Relaxed structures from a DFT study of Er on Sc's site in ScAl7N8 (Cm)

They can include metastable forms and reference structures, such as a clean host or a free molecule. Learned potentials proposed many of the starting structures, and made any amorphous part.

A periodic cell (Al28ErN32Sc3), relaxed in r2SCAN with forces of up to 0.14 eV/Å left:
64
Lattice="-5.0116 6.3218 5.4805 5.0116 6.3218 -5.4805 -5.0257 6.3218 -5.484" pbc="T T T"
Al 0.018 11.023 -8.2
N -0.642 9.465 -7.407
Al -2.524 9.475 -7.319
Al -2.441 12.643 -7.307
N -0.525 12.643 -7.317
N 2.006 6.321 -5.463
N -3.042 9.475 -5.462
Sc -0.001 9.478 -5.486
N 2.063 9.493 -5.487
Sc -5.018 12.642 -5.49
N -2.947 12.643 -5.483
N -3.042 15.812 -5.462
Al 0.031 6.321 -5.45
Al -4.997 9.502 -5.447
Al -4.997 15.783 -5.446
N -0.558 7.814 -4.48
Al -2.437 7.892 -4.531
Al 2.531 7.936 -4.52
N -5.611 10.991 -4.496
Al -2.469 11.074 -4.542
N -0.589 11.147 -4.519
Al -2.468 14.212 -4.542
N -5.611 14.294 -4.495
N -5.642 8.07 -4.449
N -5.641 17.216 -4.45
Al 0.022 11.079 -2.762
N -3.081 4.726 -2.728
Al 0.031 4.759 -2.719
N 1.933 4.753 -2.707
Al -4.993 7.941 -2.719
N -3.081 7.915 -2.729
Al 0.031 7.884 -2.718
N 1.932 7.889 -2.707
Al -4.99 11.042 -2.74
N -3.089 11.038 -2.735
Al -4.989 14.242 -2.74
N -3.088 14.249 -2.735
N -0.672 12.643 -2.035
N -0.637 6.321 -1.935
N -5.654 9.499 -1.925
Al -2.536 12.643 -1.867
Al -2.439 3.16 -1.828
N -0.521 3.153 -1.82
Al -2.519 6.321 -1.842
Al -7.535 9.488 -1.839
Al -2.44 9.482 -1.829
N -0.522 9.49 -1.82
Al -7.424 12.643 -1.836
N -5.512 12.642 -1.83
Al -4.99 6.321 0.016
N -3.039 6.321 0.014
Sc -5.013 9.486 -0.005
N -2.949 9.471 -0.007
N -7.864 12.642 -0.003
Er -0.005 12.644 -0.011
Al -2.465 4.734 0.943
Al -2.465 7.909 0.942
N -5.6 7.816 0.963
Al -2.48 11.027 0.959
Al -7.448 11.071 0.951
N -5.569 11.15 1
Al -4.989 7.885 2.72
N -3.077 4.761 2.758
N -3.077 7.882 2.757

A periodic cell (Al28ErN32Sc3, charge +2), relaxed in r2SCAN with forces of up to 0.15 eV/Å left:
64
Lattice="-5.0116 6.3218 5.4805 5.0116 6.3218 -5.4805 -5.0257 6.3218 -5.484" pbc="T T T"
Al 0.034 11.039 -8.201
N -0.632 9.485 -7.414
Al -2.509 9.487 -7.325
Al -2.446 12.648 -7.304
N -0.526 12.649 -7.322
Al 0.05 6.334 -5.458
N 2.054 6.336 -5.475
Al -4.956 9.522 -5.462
N -3.021 9.483 -5.469
Sc -0.021 9.486 -5.486
N 2.056 9.495 -5.485
N -2.967 12.649 -5.486
Al -4.965 15.806 -5.462
N -3.019 15.819 -5.466
N -0.562 7.811 -4.487
Al -2.456 7.894 -4.539
Al 2.504 7.954 -4.508
N -5.599 10.98 -4.491
Al -2.484 11.086 -4.547
N -0.595 11.171 -4.518
Al -2.487 14.215 -4.549
N -5.597 14.33 -4.499
N -5.609 17.276 -4.471
N -5.637 8.093 -4.416
Al 0.066 11.029 -2.786
N -3.071 4.729 -2.727
Al 0.043 4.762 -2.718
N 1.942 4.759 -2.714
Al -4.97 7.943 -2.685
N -3.068 7.925 -2.729
Al 0.035 7.896 -2.721
N 1.934 7.898 -2.703
Al -4.993 11.039 -2.729
N -3.091 11.039 -2.739
Al -4.993 14.262 -2.739
N -3.087 14.258 -2.739
N -0.677 12.639 -2.165
N -0.624 6.328 -1.952
Al -2.511 6.326 -1.853
N -5.643 9.496 -1.91
Al -2.592 12.648 -1.898
N -0.513 3.149 -1.817
Al -2.439 3.165 -1.828
Al -7.522 9.492 -1.838
Al -2.442 9.491 -1.822
N -0.518 9.5 -1.82
Al -7.429 12.65 -1.843
N -5.511 12.653 -1.824
Er -0.112 12.705 -0.096
Al -4.962 6.327 0.009
N -3.012 6.331 0.007
Sc -0.015 6.332 -0.005
Sc -5.035 9.506 0.02
N -2.959 9.493 -0.001
N -7.943 12.656 -0.019
Al -2.458 4.734 0.936
Al -2.455 7.93 0.933
Al -7.486 11.092 0.939
N -5.607 7.805 0.961
Al -2.473 11.035 0.962
N -5.586 11.189 1.004
Al -4.943 7.938 2.692
N -3.057 4.761 2.752
N -3.058 7.893 2.751

A periodic cell (Al28ErN32Sc3, charge -2), relaxed in r2SCAN with forces of up to 0.34 eV/Å left:
64
Lattice="-5.0116 6.3218 5.4805 5.0116 6.3218 -5.4805 -5.0257 6.3218 -5.484" pbc="T T T"
Al -0.001 10.979 -8.246
N -0.641 9.465 -7.351
N -0.523 12.63 -7.374
Al -2.52 9.474 -7.303
Al -2.439 12.656 -7.335
N -2.858 6.343 -5.47
Al -4.997 9.514 -5.46
N -3.036 9.47 -5.455
N 2.081 9.492 -5.506
N -2.875 12.604 -5.509
Al -0.015 12.645 -5.507
N -2.889 15.885 -5.472
Al 0.056 6.346 -5.395
Sc 0.015 9.46 -5.429
Al 2.575 7.927 -4.565
Al -2.469 11.069 -4.555
Al -2.498 14.22 -4.608
Al -2.411 7.895 -4.504
N -5.594 8.018 -4.527
N -5.607 11.005 -4.527
N -0.587 11.162 -4.549
N -5.625 17.105 -4.501
N -0.529 7.819 -4.382
N -5.755 14.263 -4.351
Al -4.999 7.932 -2.773
N 2.011 7.896 -2.781
Al -5.01 11.072 -2.782
N -3.125 11.072 -2.764
Al 0.006 11.134 -2.803
N -3.108 14.256 -2.763
N -3.108 4.72 -2.747
Al 0.037 4.75 -2.722
N 1.945 4.74 -2.721
N -3.097 7.921 -2.728
Al -5.021 14.235 -2.704
Al 0.083 7.917 -2.469
N -0.709 6.238 -1.974
N -5.642 9.499 -1.996
N -0.687 12.68 -2.045
Al -2.45 3.169 -1.852
Al -7.526 9.487 -1.863
N -0.626 9.655 -1.903
Al -2.544 12.651 -1.894
N -0.536 3.154 -1.839
Al -2.546 6.31 -1.848
Al -2.485 9.519 -1.844
N -5.517 12.638 -1.775
Al -7.425 12.655 -1.823
Sc 0.044 6.489 -0.09
Al 0.079 9.209 -0.103
N -3.094 6.319 -0.003
Sc -5.106 9.501 -0.038
N -3.029 9.456 -0.025
Er -0.001 12.545 -0.036
N -2.982 12.629 -0.003
Al -2.441 4.757 0.913
N -5.608 7.812 0.949
Al -2.462 10.976 0.933
Al -2.54 7.9 0.956
Al -7.412 11.109 0.959
N -5.537 11.172 1.007
N -3.078 4.783 2.74
Al -5.014 7.903 2.712
N -3.122 7.888 2.792

A periodic cell (Al28ErN32Sc3, charge -1, atomic moments summing to 0.5 μB), relaxed in r2SCAN with forces of up to 0.18 eV/Å left:
64
Lattice="-5.0116 6.3218 5.4805 5.0116 6.3218 -5.4805 -5.0257 6.3218 -5.484" pbc="T T T"
Al 0.01 11 -8.222
N -0.641 9.468 -7.37
Al -2.521 9.474 -7.303
N -0.522 12.636 -7.343
Al -2.438 12.652 -7.313
N -2.86 6.329 -5.471
N 2.017 6.313 -5.465
N -3.036 9.472 -5.451
N 2.077 9.495 -5.487
N -2.895 12.625 -5.486
Al -4.97 15.655 -5.504
N -2.983 15.835 -5.461
Al 0.041 6.329 -5.415
Al -4.996 9.517 -5.447
Sc 0.011 9.468 -5.449
Al -2.471 14.211 -4.562
Al -2.423 7.891 -4.513
Al 2.554 7.932 -4.536
N -5.617 8.048 -4.484
N -5.599 11.014 -4.512
Al -2.468 11.072 -4.542
N -0.586 11.154 -4.523
N -5.626 17.16 -4.478
N -0.541 7.814 -4.421
N -5.688 14.293 -4.404
Al -4.996 11.063 -2.761
Al 0.018 11.101 -2.773
N -3.095 4.717 -2.733
Al 0.033 4.749 -2.72
N 1.94 4.747 -2.708
Al -4.995 7.938 -2.743
N -3.089 7.921 -2.725
N 1.974 7.896 -2.738
N -3.101 11.054 -2.741
Al -5.004 14.24 -2.711
N -3.095 14.248 -2.74
Al 0.057 7.888 -2.594
N -0.688 6.27 -1.97
N -5.647 9.502 -1.959
N -0.672 12.657 -2.028
N -0.57 9.564 -1.856
Al -2.534 12.645 -1.871
Al -2.443 3.161 -1.831
N -0.527 3.151 -1.825
Al -2.54 6.314 -1.844
Al -7.527 9.489 -1.845
Al -2.459 9.499 -1.829
Al -7.422 12.648 -1.822
N -5.513 12.642 -1.794
Sc 0.033 6.437 -0.066
Al -5.007 6.32 0.001
N -3.066 6.322 0.009
Sc -5.048 9.489 -0.023
N -2.986 9.465 -0.009
Er -0.002 12.598 -0.009
Al -2.443 4.751 0.932
N -5.596 7.814 0.965
Al -2.502 7.905 0.957
Al -2.465 11.002 0.953
Al -7.439 11.083 0.957
N -5.561 11.151 1.003
Al -4.998 7.891 2.725
N -3.073 4.772 2.755
N -3.097 7.883 2.782

A periodic cell (Al28ErN32Sc3, charge +1, atomic moments summing to 0.9 μB), relaxed in r2SCAN with forces of up to 0.25 eV/Å left:
64
Lattice="-5.0116 6.3218 5.4805 5.0116 6.3218 -5.4805 -5.0257 6.3218 -5.484" pbc="T T T"
Al 0.03 11.035 -8.196
N -0.634 9.478 -7.406
Al -2.512 9.483 -7.314
Al -2.447 12.643 -7.301
N -0.529 12.643 -7.311
N 2.034 6.322 -5.469
N -3.033 9.471 -5.462
Sc -0.011 9.476 -5.481
N 2.06 9.486 -5.476
N -2.954 12.643 -5.477
N -3.033 15.814 -5.461
Al 0.038 6.321 -5.446
Al -4.978 9.501 -5.444
Al -4.978 15.787 -5.444
N -0.565 7.808 -4.482
Al -2.453 7.881 -4.531
Al 2.531 7.938 -4.51
N -5.622 8.036 -4.456
N -5.605 10.975 -4.489
Al -2.485 11.071 -4.544
N -0.598 11.162 -4.503
Al -2.485 14.214 -4.544
N -5.605 14.311 -4.49
N -5.621 17.253 -4.458
Al 0.06 11.021 -2.778
N -3.075 4.728 -2.723
Al 0.032 4.764 -2.718
N 1.934 4.753 -2.707
Al -4.981 7.929 -2.714
N -3.075 7.914 -2.723
Al 0.032 7.878 -2.718
N 1.934 7.89 -2.706
Al -4.993 11.035 -2.733
N -3.088 11.032 -2.733
Al -4.993 14.251 -2.734
N -3.087 14.253 -2.733
N -0.688 12.642 -2.146
N -0.631 6.321 -1.93
N -5.645 9.487 -1.925
Al -2.601 12.642 -1.881
Al -2.442 3.165 -1.82
N -0.52 3.15 -1.811
Al -2.512 6.321 -1.838
Al -7.523 9.481 -1.833
Al -2.442 9.477 -1.82
N -0.52 9.491 -1.811
Al -7.421 12.642 -1.824
N -5.509 12.643 -1.821
Er -0.072 12.643 -0.076
Al -4.977 6.321 0.013
N -3.032 6.321 0.02
Sc -0.002 6.321 0.003
Sc -5.023 9.488 0.001
N -2.952 9.478 0.004
N -7.938 12.644 -0.005
Al -2.458 4.73 0.942
Al -2.457 7.912 0.942
Al -7.466 11.083 0.949
N -5.609 7.801 0.978
Al -2.479 11.026 0.969
N -5.578 11.156 0.998
Al -4.951 7.941 2.702
N -3.063 4.758 2.763
N -3.063 7.884 2.763

A periodic cell (Al56ErN64Sc7), relaxed in r2SCAN:
128
Lattice="-10.0372 -6.3218 -0.0035 10.0372 -6.3218 0.0035 0.0141 -6.3218 10.9645" pbc="T T T"
Al 0.031 -9.46 0.04
N 1.99 -9.482 0.021
N -7.874 -6.322 -0.003
Al -4.988 -6.322 0.027
N -3.035 -6.322 0.014
N 2.075 -6.322 0
Al 5.065 -6.322 0.032
N 7.031 -6.322 0.019
Al 0.031 -3.184 0.039
N 1.99 -3.162 0.021
Al -7.452 -7.895 0.95
Al -2.468 -7.91 0.947
Al 2.561 -7.884 0.95
Al 2.561 -4.759 0.95
Al -2.468 -4.733 0.947
Al 2.585 -11.071 0.953
Al -2.478 -11.027 0.958
N -0.611 -10.898 1.033
N -0.584 -7.977 0.994
Al 7.559 -7.938 0.962
N -5.576 -7.818 0.995
N 4.446 -7.806 0.992
N -5.576 -4.825 0.995
N 4.446 -4.837 0.992
N -0.584 -4.667 0.995
N -0.611 -1.745 1.032
Al -4.986 -11.081 2.751
N -3.082 -11.075 2.767
Al 0.032 -11.026 2.766
N 1.944 -11.049 2.757
N -8.093 -7.917 2.753
Al -4.976 -7.886 2.754
N -3.071 -7.886 2.762
Al 0.033 -7.915 2.753
N 1.945 -7.915 2.759
Al 5.051 -7.884 2.755
N 6.955 -7.89 2.77
Al -4.976 -4.757 2.753
N -3.071 -4.757 2.762
Al 0.033 -4.728 2.753
N 1.944 -4.729 2.759
Al 0.032 -1.617 2.765
N -5.639 -6.321 3.544
N 4.393 -6.322 3.55
Al 2.514 -12.644 3.642
Al -2.506 -9.48 3.647
N -0.623 -9.47 3.563
Al 2.512 -6.322 3.647
N -0.623 -3.173 3.562
Al -2.434 -12.644 3.658
N -0.515 -12.643 3.661
Al -7.452 -9.484 3.656
N -5.537 -9.483 3.663
Al 2.585 -9.482 3.66
N 4.5 -9.482 3.667
Al 7.532 -9.486 3.651
Al -2.43 -6.322 3.661
N -0.515 -6.322 3.667
Sc 0.009 -15.799 5.484
N -2.942 -12.644 5.481
Al 0.042 -12.643 5.513
N 1.994 -12.643 5.497
Sc 5.02 -12.643 5.486
N -7.958 -9.483 5.48
Al -4.98 -9.483 5.51
N -3.029 -9.485 5.499
Sc 0.009 -9.488 5.484
N 2.08 -9.482 5.484
Al 5.058 -9.482 5.513
N 7.008 -9.48 5.503
N -2.947 -6.322 5.482
Al 0.041 -6.322 5.507
N 1.994 -6.322 5.502
Sc 5.024 -6.322 5.483
Al -2.456 -14.209 6.427
Al 2.561 -14.238 6.427
Al -2.456 -11.078 6.427
Al 7.577 -11.074 6.426
Al -7.474 -11.049 6.425
Al 2.561 -11.049 6.427
Al -2.461 -7.891 6.422
Al 2.563 -7.916 6.429
N -0.574 -14.127 6.472
N -0.574 -11.159 6.472
N -5.592 -10.97 6.468
N 4.441 -10.969 6.471
N -5.596 -7.995 6.467
N 4.446 -7.994 6.471
N -0.578 -7.816 6.45
N -0.578 -4.827 6.45
Al -4.969 -14.245 8.224
N -3.064 -14.24 8.236
Al 0.039 -14.205 8.23
N 1.949 -14.21 8.239
N -8.091 -11.082 8.237
Al 0.039 -11.082 8.23
N 1.949 -11.078 8.239
Al -4.969 -11.042 8.224
N -3.064 -11.047 8.236
Al 5.053 -11.041 8.229
N 6.957 -11.04 8.235
Al -4.984 -7.925 8.226
N -3.08 -7.926 8.231
Al 0.035 -7.887 8.204
N 1.947 -7.884 8.241
Al 0.035 -4.757 8.204
N -0.657 -6.322 8.935
N -0.618 -12.644 9.026
N -5.64 -9.486 9.022
N 4.397 -9.479 9.025
Al -2.428 -15.805 9.139
N -0.508 -15.809 9.147
Al 2.514 -15.807 9.125
Al -7.415 -12.644 9.128
N -5.507 -12.644 9.132
Al -2.502 -12.644 9.123
Al 2.595 -12.644 9.141
N 4.514 -12.644 9.148
Al 7.516 -12.644 9.1
Al -2.428 -9.483 9.139
N -0.508 -9.478 9.147
Al 2.515 -9.481 9.125
N -2.944 -15.795 10.959
Sc 5.029 -15.801 10.959
Sc 0.016 -12.644 10.958
N -2.944 -9.492 10.959
Sc 5.029 -9.486 10.959
Er 0.01 -6.32 10.952

A periodic cell (Al56ErN64Sc7, charge -1, atomic moments summing to 0.5 μB), relaxed in r2SCAN with forces of up to 0.15 eV/Å left:
128
Lattice="-10.0372 -6.3218 -0.0035 10.0372 -6.3218 0.0035 0.0141 -6.3218 10.9645" pbc="T T T"
N 1.991 -9.49 0.024
Al 0.027 -9.45 0.041
N -7.882 -6.323 0.002
Al -4.994 -6.321 0.032
N -3.057 -6.324 0.015
N 2.127 -6.342 0.01
Al 5.064 -6.33 0.035
N 7.037 -6.333 0.021
N 2.047 -3.144 0.026
Al -2.445 -7.904 0.936
Al 2.569 -4.762 0.933
Al 2.575 -11.074 0.957
Al -2.476 -11.032 0.955
N -0.607 -10.913 1.022
N -0.57 -7.964 0.983
Al 7.578 -7.964 0.954
Al -7.447 -7.893 0.957
Al 2.562 -7.891 0.951
N -5.572 -7.807 1.005
N 4.454 -7.816 1.001
N -5.587 -4.829 1.002
N 4.463 -4.84 0.998
Al -2.496 -4.738 0.961
N -0.593 -1.801 1.011
N -0.653 -4.672 1.071
Al 0.03 -7.914 2.737
Al -4.98 -11.083 2.755
N -3.076 -11.078 2.768
N 1.941 -11.051 2.761
Al 0.029 -11.032 2.759
N -8.096 -7.923 2.758
Al -4.966 -7.883 2.756
N -3.062 -7.887 2.76
N 1.944 -7.918 2.76
Al 5.057 -7.887 2.758
N 6.962 -7.897 2.768
Al -4.991 -4.761 2.763
N -3.095 -4.76 2.78
Al 0.021 -4.734 2.77
N 1.941 -4.729 2.751
Al 0.028 -1.635 2.75
N -5.651 -6.328 3.549
Al 2.503 -12.651 3.646
Al -2.497 -9.481 3.648
N -0.616 -9.475 3.565
Al 2.511 -6.321 3.639
N 4.396 -6.323 3.554
N -0.628 -3.174 3.579
Al -2.429 -12.649 3.658
N -0.513 -12.649 3.659
Al -7.448 -9.49 3.653
N -5.53 -9.482 3.664
Al 2.581 -9.479 3.66
N 4.495 -9.481 3.669
Al 7.53 -9.491 3.657
Al -2.43 -6.322 3.664
N -0.517 -6.33 3.677
Sc -5.006 -12.641 5.482
N -2.934 -12.642 5.484
Al 0.036 -12.64 5.529
N 1.992 -12.648 5.501
Sc -10.021 -9.481 5.485
N -7.951 -9.485 5.479
Al -4.975 -9.488 5.512
N -3.021 -9.493 5.503
Sc 0.007 -9.497 5.504
N 2.078 -9.481 5.481
Al 5.056 -9.48 5.512
N 7.003 -9.479 5.506
Sc -5.017 -6.325 5.478
N -2.949 -6.323 5.485
Al 0.038 -6.321 5.504
N 1.993 -6.32 5.498
Al -2.457 -14.211 6.431
Al 2.555 -14.24 6.435
Al -7.477 -11.051 6.427
Al -2.435 -11.084 6.449
Al 7.572 -11.075 6.428
Al 2.564 -11.049 6.423
Al -2.463 -7.891 6.423
Al 2.556 -7.916 6.429
N -0.582 -7.807 6.441
N -0.577 -14.138 6.469
N -0.553 -11.163 6.524
N -5.597 -10.973 6.469
N 4.449 -10.971 6.462
N -5.601 -8 6.464
N 4.438 -7.992 6.467
N -0.583 -4.829 6.452
N -3.084 -14.251 8.232
Al 0.028 -14.213 8.233
N 1.942 -14.208 8.246
N -8.095 -11.082 8.238
N 1.988 -11.078 8.222
Al -4.979 -11.043 8.226
N -3.082 -11.048 8.242
Al 5.05 -11.04 8.226
N 6.954 -11.044 8.236
Al -4.994 -7.925 8.224
N -3.1 -7.916 8.224
Al 0.022 -7.872 8.195
N 1.941 -7.884 8.241
Al 5.057 -7.925 8.224
Al 0.03 -4.755 8.207
Al 0.066 -11.087 8.355
N -0.663 -6.31 8.933
N -0.676 -12.694 8.996
N -5.651 -9.487 9.019
N 4.404 -9.478 9.023
Al -2.434 -15.807 9.14
N -0.514 -15.818 9.145
Al 2.506 -15.805 9.129
Al -2.524 -12.654 9.123
Al -7.426 -12.646 9.133
N -5.519 -12.645 9.134
N 4.523 -12.644 9.146
Al 7.513 -12.646 9.101
Al -2.445 -9.472 9.134
Al 2.521 -9.487 9.126
N -0.557 -9.416 9.106
Al 2.599 -12.635 9.15
Sc 0.042 -12.544 10.908
Al 0.073 -9.629 10.945
Er -0.003 -6.357 10.949
N -2.948 -15.797 10.961
Sc 5.013 -15.808 10.959
N -2.969 -9.501 10.955
Sc 5.013 -9.48 10.965

A periodic cell (Al56ErN64Sc7, charge +1, atomic moments summing to 0.9 μB), relaxed in r2SCAN:
128
Lattice="-10.0372 -6.3218 -0.0035 10.0372 -6.3218 0.0035 0.0141 -6.3218 10.9645" pbc="T T T"
Al 0.047 -9.459 0.042
N 1.991 -9.483 0.019
Al -4.979 -6.322 0.03
N -3.03 -6.322 0.015
Sc 0.005 -6.322 0
N 2.079 -6.322 0.002
Al 5.059 -6.321 0.03
Al 0.047 -3.184 0.041
N 1.992 -3.16 0.019
Al -7.471 -7.887 0.948
Al -2.466 -7.911 0.947
Al -2.466 -4.733 0.947
Al 2.566 -11.078 0.952
Al -2.483 -11.026 0.962
N -0.597 -10.933 1.017
N -0.582 -7.987 0.993
Al 2.565 -7.885 0.95
Al 7.554 -7.94 0.965
N -5.593 -7.81 0.989
N 4.452 -7.805 0.988
N -5.593 -4.833 0.988
Al 2.565 -4.758 0.95
N 4.453 -4.837 0.988
N -0.582 -4.655 0.994
N -0.597 -1.712 1.017
Al -4.984 -7.884 2.749
Al -4.984 -4.759 2.749
Al -4.988 -11.082 2.751
N -3.08 -11.079 2.76
Al 0.038 -11.04 2.764
N 1.941 -11.049 2.758
Al -9.999 -7.925 2.761
N -8.096 -7.917 2.754
N -3.076 -7.888 2.757
Al 0.037 -7.92 2.751
N 1.945 -7.916 2.757
Al 5.049 -7.883 2.754
N 6.957 -7.887 2.764
N -3.076 -4.756 2.756
Al 0.037 -4.724 2.751
N 1.945 -4.728 2.757
N -5.643 -6.322 3.542
N 4.393 -6.321 3.549
Al 2.512 -12.644 3.642
Al -2.51 -9.481 3.64
N -0.624 -9.48 3.552
Al 7.527 -9.485 3.644
Al 2.513 -6.322 3.643
N -0.624 -3.164 3.552
Al -2.434 -12.644 3.66
N -0.517 -12.644 3.665
Al -7.45 -9.484 3.654
N -5.536 -9.484 3.66
Al 2.587 -9.482 3.657
N 4.502 -9.481 3.663
Al -2.436 -6.322 3.654
N -0.517 -6.322 3.663
N -2.937 -12.644 5.482
Al 0.044 -12.644 5.514
N 1.993 -12.644 5.5
Sc 5.01 -12.643 5.48
N -7.969 -9.487 5.479
Al -4.98 -9.485 5.504
N -3.026 -9.489 5.494
Sc 0.002 -9.491 5.473
N 2.069 -9.478 5.483
Al 5.057 -9.48 5.508
N 7.012 -9.476 5.497
Sc 10.039 -9.475 5.477
N -2.949 -6.322 5.48
Al 0.046 -6.322 5.494
N 1.989 -6.322 5.504
Sc 5.029 -6.322 5.479
Al -2.456 -14.207 6.426
Al 2.557 -14.24 6.425
Al -2.455 -11.08 6.427
Al 7.553 -11.07 6.414
Al -7.465 -11.049 6.418
Al 2.558 -11.047 6.425
Al -2.484 -7.896 6.41
Al 2.573 -7.916 6.422
N -0.569 -14.133 6.475
N -0.569 -11.154 6.474
N -5.588 -10.971 6.469
N 4.439 -10.966 6.466
N -5.598 -7.999 6.462
N 4.449 -7.994 6.472
N -0.593 -7.805 6.46
N -0.592 -4.838 6.459
Al -4.966 -14.243 8.225
N -3.06 -14.238 8.237
Al 0.048 -14.197 8.233
N 1.956 -14.211 8.242
N -8.086 -11.08 8.238
Al 0.048 -11.09 8.232
N 1.956 -11.077 8.241
Al -9.967 -11.012 8.172
Al -4.966 -11.044 8.225
N -3.06 -11.05 8.238
Al 5.038 -11.032 8.223
N 6.948 -11.032 8.226
Al 0.071 -7.954 8.176
Al -4.999 -7.933 8.219
N -3.089 -7.934 8.222
N 1.952 -7.886 8.242
N -0.692 -6.321 8.795
N -0.611 -12.644 9.031
N -5.636 -9.49 9.025
N 4.402 -9.475 9.028
Al -2.434 -15.798 9.139
Al 2.526 -15.801 9.13
Al -7.408 -12.644 9.132
N -5.509 -12.643 9.138
Al -2.495 -12.644 9.126
Al 2.599 -12.644 9.145
N 4.527 -12.644 9.143
Al 7.426 -12.644 9.074
Al -2.434 -9.489 9.139
Al 2.526 -9.486 9.129
N -0.508 -15.812 9.152
N -0.508 -9.476 9.152
Er -0.059 -6.323 10.862
N -2.937 -15.8 10.96
N -7.929 -12.644 10.953
N 7.068 -12.644 10.965
Sc -5.01 -9.485 10.959
N -2.937 -9.487 10.96
Sc 5.027 -9.479 10.962

A periodic cell (Al28ErN32Sc3), relaxed in HSE06 with forces of up to 0.24 eV/Å left:
64
Lattice="-5.0116 6.3218 5.4805 5.0116 6.3218 -5.4805 -5.0257 6.3218 -5.484" pbc="T T T"
Al 0.018 11.02 -8.196
N -0.64 9.462 -7.399
Al -2.524 9.473 -7.317
Al -2.442 12.643 -7.309
N -0.527 12.643 -7.317
N -2.839 6.322 -5.482
N 2.007 6.321 -5.464
N -3.044 9.475 -5.461
Sc -0.001 9.477 -5.486
N 2.054 9.493 -5.486
N -2.956 12.642 -5.485
N -3.043 15.81 -5.461
Al 0.033 6.32 -5.447
Al -5 9.509 -5.445
Al -4.999 15.779 -5.445
N -0.555 7.819 -4.484
Al -2.434 7.895 -4.528
Al 2.529 7.938 -4.52
N -5.611 10.998 -4.495
Al -2.47 11.074 -4.544
N -0.589 11.142 -4.525
Al -2.471 14.21 -4.544
N -5.611 14.289 -4.496
N -5.644 8.08 -4.444
N -5.645 17.206 -4.443
Al 0.022 11.076 -2.768
N -3.079 4.725 -2.727
Al 0.03 4.759 -2.721
N 1.933 4.75 -2.705
Al -4.994 7.943 -2.716
N -3.08 7.918 -2.726
Al 0.031 7.882 -2.721
N 1.934 7.893 -2.705
Al -4.989 11.045 -2.739
N -3.086 11.036 -2.735
Al -4.989 14.243 -2.74
N -3.086 14.248 -2.735
N -0.67 12.643 -2.047
N -0.632 6.321 -1.93
N -5.65 9.502 -1.92
Al -2.535 12.642 -1.869
Al -2.437 3.159 -1.826
N -0.52 3.152 -1.821
Al -2.517 6.321 -1.843
Al -7.535 9.492 -1.836
Al -2.436 9.483 -1.824
N -0.519 9.488 -1.821
Al -7.419 12.642 -1.837
N -5.51 12.644 -1.827
Al -4.992 6.321 0.015
N -3.042 6.321 0.01
Sc 0.004 6.322 -0.005
Sc -5.013 9.487 -0.006
N -2.957 9.47 -0.004
Er -0.004 12.641 -0.004
Al -2.467 4.735 0.939
Al -2.468 7.907 0.94
N -5.601 7.822 0.954
Al -2.483 11.026 0.961
Al -7.447 11.07 0.952
N -5.568 11.145 0.997
Al -4.99 7.888 2.71
N -3.075 4.761 2.755
N -3.076 7.88 2.757

A periodic cell (Al28ErN32Sc3, charge -1, net moment 1 μB), relaxed in HSE06:
64
Lattice="-5.0116 6.3218 5.4805 5.0116 6.3218 -5.4805 -5.0257 6.3218 -5.484" pbc="T T T"
Al 0.006 10.996 -8.217
N -0.638 9.466 -7.36
Al -2.521 9.474 -7.302
N -0.521 12.637 -7.341
Al -2.437 12.652 -7.311
N -2.844 6.329 -5.47
N 2.017 6.313 -5.465
N -3.037 9.472 -5.451
N 2.068 9.496 -5.49
N -2.904 12.624 -5.485
Al -4.973 15.654 -5.5
N -2.983 15.836 -5.461
Al 0.04 6.331 -5.416
Al -4.997 9.52 -5.445
Sc 0.011 9.468 -5.45
Al -2.469 14.211 -4.563
Al -2.417 7.893 -4.511
Al 2.549 7.936 -4.535
N -5.622 8.06 -4.476
N -5.597 11.021 -4.516
Al -2.467 11.072 -4.543
N -0.582 11.148 -4.53
N -5.632 17.151 -4.47
N -0.534 7.821 -4.428
N -5.685 14.282 -4.409
Al -4.999 11.06 -2.763
Al 0.016 11.101 -2.778
N -3.097 4.717 -2.735
N 1.939 4.747 -2.706
Al 0.03 4.75 -2.72
Al -4.997 7.943 -2.739
N -3.089 7.92 -2.725
N 1.973 7.896 -2.736
N -3.103 11.051 -2.742
Al -5.006 14.241 -2.713
N -3.095 14.251 -2.742
Al 0.055 7.887 -2.597
N -0.684 6.269 -1.961
N -0.679 12.658 -2.041
N -5.644 9.504 -1.946
N -0.567 9.563 -1.855
Al -2.541 12.645 -1.875
Al -2.442 3.163 -1.833
N -0.527 3.151 -1.824
Al -2.539 6.312 -1.844
Al -7.527 9.49 -1.846
Al -2.457 9.499 -1.831
Al -7.417 12.648 -1.824
N -5.51 12.641 -1.798
Sc 0.033 6.43 -0.063
Al -5.006 6.32 0.003
N -3.065 6.321 0.01
Sc -5.043 9.491 -0.02
N -2.99 9.463 -0.01
Er -0.005 12.6 -0.01
Al -2.443 4.749 0.931
N -5.593 7.822 0.957
Al -2.502 7.904 0.959
Al -2.469 11 0.955
Al -7.432 11.08 0.958
N -5.553 11.145 0.999
Al -5 7.893 2.721
N -3.072 4.772 2.754
N -3.098 7.883 2.783
